DFT results

LDA predicts that polar orthorhombic (Pca21) ZrO$_2$ with Al on 6.25% of the cation sites and F on 3.12% of the anion sites (zero external stress, random alloy modelled by one Zr$_{30}$Al$_2$O$_{62}$F$_2$ SQS) (remark: not checked against measurements) has an a lattice parameter of 5.212 Å, a lattice parameter b of 4.999 Å and a lattice constant c of 5.021 Å.
r2SCAN+rVV10 predicts that the 180° domain wall on (11-20) in wurtzite Al0.417Ga0.583N (the armchair inversion boundary, one random arrangement of 240 sites) has an a (single domain) of 3.145 Å and a c-axis lattice constant of the single-domain state of 5.099 Å.
LDA gives polar o-Hf$_{0.5}$Zr$_{0.5}$O$_2$ with 6.25% of the cations replaced by Ce ((111) film, +3% biaxial strain, one Hf$_{15}$Zr$_{15}$Ce$_2$O$_{64}$ SQS) (remark: not checked against measurements) an a lattice parameter of 5.277 Å, a lattice parameter b of 5.093 Å and a lattice constant c of 5.092 Å.
r2SCAN+rVV10 gives polar o-HfO$_2$ with 6.25% of the cations replaced by Ba and 3.12% of the O sites left vacant as compensation ((001) film, +2% biaxial strain, one Hf$_{30}$Ba$_2$O$_{62}$ SQS) (remark: not checked against measurements) an a lattice parameter of 5.384 Å, a lattice parameter b of 5.114 Å and a lattice constant c of 5.047 Å.
LDA predicts that B1-phase GaN with Zr occupying 6.25% of the cation sites and 2.08% of the cation sites vacant for charge compensation (zero external stress, random alloy modelled by one Ga$_{44}$Zr$_3$N$_{48}$ SQS) (remark: not checked against measurements) has an a lattice parameter of 4.214 Å.
LDA gives Ge-doped polar orthorhombic (Pca2_1) ZrO$_2$ with Ge on 6.25% of cation sites, the dopants filling adjacent cation planes normal to the polar phase's c axis in turn (fully relaxed Zr$_{30}$Ge$_2$O$_{64}$ supercell) (remark: not checked against measurements) an a lattice parameter of 5.226 Å, a lattice parameter b of 5.002 Å and a lattice constant c of 5.021 Å.
LDA predicts that ferroelectric Pca21-phase Hf$_{0.25}$Zr$_{0.75}$O$_2$ with uncompensated V_O (3.12% of O sites) (zero external stress, random alloy modelled by one Zr$_{24}$Hf$_8$O$_{62}$ SQS) (remark: not checked against measurements) has an a lattice parameter of 5.204 Å, a lattice parameter b of 5.008 Å and a lattice constant c of 5.001 Å.
PBEsol predicts that wurtzite Zn$_{0.67}$Mg$_{0.33}$O with tin substituted on 4.17% of cation sites and a compensating cation-vacancy concentration of 4.17% of cation sites (zero external stress, random alloy modelled by one Zn$_{28}$Mg$_{16}$Sn$_2$O$_{48}$ SQS) (remark: not checked against measurements) has an a lattice parameter of 3.291 Å and a lattice constant c of 5.044 Å.
PBEsol gives polar orthorhombic (Pca21) HfO2 with Y on 6.25% of the cation sites and compensating vacancies on 1.56% of the O sites ((001) film at +1% biaxial strain, one quasi-random Hf30Y2O63 cell) (remark: not checked against measurements) an a lattice parameter of 5.293 Å, a lattice parameter b of 5.083 Å and a lattice constant c of 5.039 Å.
r2SCAN predicts that gallium-doped wurtzite Al$_{0.75}$Sc$_{0.25}$N (8.33% of cation sites) ((0001) film, +2% biaxial strain, one Al$_{32}$Sc$_{12}$Ga$_4$N$_{48}$ SQS) (remark: not checked against measurements) has an a lattice parameter of 3.292 Å and a lattice constant c of 4.934 Å.
PBEsol predicts that TiO$_2$ anatase ((001) film strained 50% of the way to the lattice of CaRuO3, space group I41/amd, the ideal anatase cell's axes a ≤ b) (remark: not checked against measurements) has a unit cell parameter a of 3.789 Å, a b of 3.789 Å, a lattice parameter c of 9.479 Å and a V per formula unit of 34.02 Å3.
r2SCAN predicts that orthorhombic LaPtAl (space group Pnma, no. 62) (lattice parameters b < a < c) has a unit-cell parameter a of 7.299 Å, a b of 4.564 Å and a lattice parameter c of 7.843 Å.
LDA gives wurtzite AlN with Zn on 16.7% of the cation sites and Ti on 16.7% of the cation sites ((0001) film at -2% biaxial strain, one quasi-random Al32Zn8Ti8N48 cell) (remark: not checked against measurements) an a lattice parameter of 3.080 Å and a lattice constant c of 5.071 Å.
r2SCAN+rVV10 gives layered hexagonal GaN doped with 8.33 cat% La, held flat (in-plane cell vectors of the wurtzite phase's (0001) plane scaled by +2% biaxial strain, one special quasi-random Ga$_{44}$La$_4$N$_{48}$ cell) (remark: not checked against measurements) an a lattice parameter of 3.313 Å and a lattice constant c of 5.018 Å.
r2SCAN+rVV10 predicts that B1-phase Al$_{0.75}$Sc$_{0.25}$N with Si occupying 12.5% of the cation sites and 4.17% of the cation sites vacant for charge compensation (zero external stress, random alloy modelled by one Al$_{28}$Sc$_{12}$Si$_6$N$_{48}$ SQS) (remark: not checked against measurements) has an a lattice parameter of 4.158 Å.
LDA predicts that rutile TiO2 with 2 Al for Ti and 2 interstitial H in 8 formula units (lowest arrangement found, stress-free, space group P1, the ideal rutile cell's axes a ≤ b) (remark: not checked against measurements) has a unit cell parameter a of 4.412 Å, a b of 4.651 Å, a lattice parameter c of 2.896 Å, a V per formula unit of 29.71 Å3 and a greatest deviation of any interaxial angle from 90° of 1.5 degrees.
LDA gives rutile-type TiO$_2$ with 2 substitutional Al on the Ti sublattice and 1 vacancy on the O sublattice per 16-formula-unit cell (epitaxial (100) film at a biaxial strain of +1%, most stable of the arrangements tested, P1 structure, in the ideal rutile frame) (remark: not checked against measurements; the rutile cell can't hold a distortion that may lower it) a unit cell parameter a of 4.480 Å, a b of 4.582 Å, a lattice parameter c of 2.941 Å, a V per formula unit of 30.18 Å3 and a greatest deviation of any interaxial angle from 90° of 1.0 degrees.
LDA gives sphalerite-type Ga$_{0.75}$Sc$_{0.25}$N with Gd occupying 2.08% of the cation sublattice (zero external stress, random alloy modelled by one Ga$_{35}$Sc$_{12}$GdN$_{48}$ SQS) (remark: not checked against measurements) an a lattice parameter of 4.560 Å.
r2SCAN+rVV10 gives aluminum- and scandium-doped Pca2_1 HfO$_2$ with the two dopants on 6.25% and 6.25% of the cation sites respectively and 3.12% of the O sites vacant for charge compensation (zero external stress, random alloy modelled by one Hf$_{28}$Al$_2$Sc$_2$O$_{62}$ SQS) (remark: not checked against measurements) an a lattice parameter of 5.185 Å, a lattice parameter b of 5.019 Å and a lattice constant c of 5.040 Å.
r2SCAN+rVV10 gives polar o-ZrO$_2$ with 6.25% of the cations replaced by Y and 1.56% of the O sites left vacant as compensation ((111) film, +2% biaxial strain, one Zr$_{30}$Y$_2$O$_{63}$ SQS) (remark: not checked against measurements) an a lattice parameter of 5.319 Å, a lattice parameter b of 5.119 Å and a lattice constant c of 5.144 Å.
r2SCAN+rVV10 predicts that Ca+Si co-substituted GaN in the zinc blende structure (cation site fractions: Ca 4.17%, Si 4.17%) (zero external stress, random alloy modelled by one Ga$_{44}$Ca$_2$Si$_2$N$_{48}$ SQS) (remark: not checked against measurements) has an a lattice parameter of 4.505 Å.
PBEsol predicts that zinc blende AlN with Mg on 4.17% of the cation sites and Hf on 4.17% of the cation sites (stress-free, one quasi-random Al44Mg2Hf2N48 cell) (remark: not checked against measurements) has an a lattice parameter of 4.413 Å.
PBEsol gives rutile TiO2 ((111) film strained 25% of the way to the lattice of IrO2, space group C2/m, the ideal rutile cell's axes a ≤ b) (remark: not checked against measurements; its symmetry isn't settled) a unit cell parameter a of 4.583 Å, a b of 4.583 Å, a lattice parameter c of 2.947 Å, a V per formula unit of 30.95 Å3 and a greatest deviation of any interaxial angle from 90° of 0.5 degrees.